| formula | space group | method | mean Bader atomic volume of cesium [Å³] | mean Bader atomic volume of cadmium [Å³] | mean Bader atomic volume of phosphorus [Å³] | mean Bader atomic volume of oxygen [Å³] |
|---|---|---|---|---|---|---|
| CdCs2P2O7 | Pnma, orthorhombic | r²SCAN | 37.1 | 16.4 | 2.9 | 17.6 |